Calculated properties

## CsAu in P63/mmc
r2SCAN+rVV10 results
rigidity modulus: 8.7 GPa
Young modulus: 23.2 GPa

## Ni3ZnAl2 in P-3m1, spin polarisation off
r2SCAN results
rigidity modulus: 64 GPa
Young modulus: 172 GPa